First-principles data

Within r2SCAN, a neutral Y vacancy (next to 3 As and 3 Te) in Y<sub>8</sub>SbAs<sub>3</sub>Te<sub>4</sub> in R-3m (32-atom simulation cell) is found to have a D(E) averaged from about 0.4 eV below to about 0.4 eV above E<sub>F</sub> of 0.308 states/eV per atom.
Within HSE12s, Sr<sub>2</sub>Au<sub>4</sub>Ge<sub>3</sub>As in P-4m2 is found to have a D(E) averaged from about 0.4 eV below to about 0.4 eV above E<sub>F</sub> of 0.338 states/eV per atom.
Within OFR2, a neutral S-on-Se antisite defect (S_Se) in Ta2ReS5Se in Cm, no. 8 (36-atom cell) is found to have a D(E) averaged from about 0.4 eV below to about 0.4 eV above E<sub>F</sub> of 0.410 states/eV per atom.
Sb-site P (next to 4 Al) in GaAl<sub>4</sub>As<sub>2</sub>Sb<sub>3</sub> in Cm (1-in-18 replacement) was studied in r2SCAN, where its a equals 21.88 Å, its b-axis lattice constant equals 4.206 Å, its length of lattice vector c equals 5.925 Å, its average nearest-neighbor distance at the 4-coordinate dopant site equals 2.424 Å and its relative change in mean atomic volume equals -1.214 %.
The (110) surface of VNi2Zn in P4/mmm (9.0 Å film) was studied in r2SCAN+rVV10, where its calculated energy band gap equals 0.00 eV.
Within r2SCAN, Sc3HfO in Cm is found to have a D(E) averaged from about 0.4 eV below to about 0.4 eV above E<sub>F</sub> of 0.969 states/eV per atom, an arithmetic mean of the Voigt and Reuss shear moduli of 51.76 GPa, an aggregate Young's modulus Y (VRH) of 130.9 GPa, a Voigt-Reuss-Hill Poisson ratio ν<sub>VRH</sub> of 0.265, a longitudinal sound velocity v<sub>l</sub> (polycrystalline) of 5.285 km s⁻¹ and a transverse elastic wave velocity in the polycrystal of 2.991 km s⁻¹.
Within HSE06, a (11-20) thin film of KNaGe<sub>2</sub>As<sub>2</sub> (≈8-Å-thick layer) is found to have an E<sub>vac</sub> − E<sub>VBM</sub> of 3.45 eV.
Within PBEsol+DMFT, Ni<sub>6</sub>In<sub>2</sub>C in P4/mmm is found to have a largest screened d-shell local moment in the paramagnetic phase of 0.158 μB and a largest instantaneous d-shell moment m<sub>inst</sub> of 1.024 μB.
Within r2SCAN, Y<sub>3</sub>CuAg<sub>2</sub> in P4/mmm is found to have a calculated energy band gap of 0.00 eV.
The (111) surface of L12 UPb<sub>3</sub> (10.9-Å-thick slab) was studied in PBEsol (remark: not the ground state; doubtful), where its electron work function equals 3.79 eV.
Within vdW-DF-cx, a neutral Rh vacancy (8-fold site) in Rh<sub>3</sub>CuAl<sub>2</sub> in P4/mmm (24-atom host supercell, chemical potentials taken from the elemental phases) (remark: doubtful: it includes the strain energy of another functional's geometry) is found to have a ΔE<sub>f</sub> of 1.60 eV.
Within r2SCAN, MgCoAs in Pnma is found to have a mean atomic volume of 14.4 Å3/atom.